When an O atom (bonded to 1 In, 1 Ga and 1 Zn; 2.00 Å from the defect) at an O vacancy holding two H (charge +2; as one H on metal and a hydroxyl; the missing O was bonded to 1 In, 1 Ga and 1 Zn; nearest metals Ga at 1.6 Å, Zn at 2.0 Å, Zn at 3.0 Å, In at 3.0 Å and In at 3.6 Å) in amorphous InGaZnO4 of low density (5.24 g/cm³) is calculated with DFT-r2SCAN (remark: such values missed their lab check; a learned potential made the glass), the ¹⁷O quadrupole coupling C_Q (eQV_zz/h) is 3.95 MHz and the quadrupolar asymmetry is 0.51. When an O atom (bonded to 1 In, 1 Ga and 1 Zn at 1.85 to 2.19 Å) in amorphous phase of In-Ga-Zn-O with 3:1:2 cation stoichiometry (defect-free, quenched sample 1) is calculated with r2SCAN with semicore states (remark: such values missed their lab check; a learned potential made the glass; the sign means little, as η is near 1), the ¹⁷O quadrupole coupling C_Q (eQV_zz/h) is 4.74 MHz.